Free carriers (electrons) in orthorhombic C<sub>4</sub>H<sub>14</sub>F<sub>5</sub>N<sub>2</sub>Sc in Ibam, #72 was studied in r²SCAN+SOC, where its maximum PF/τ at 300 K equals 20 ×10¹⁰ W/(m K² s), its maximum PF/τ at 600 K equals 27 ×10¹⁰ W/(m K² s) and its maximum PF/τ at 900 K equals 28 ×10¹⁰ W/(m K² s).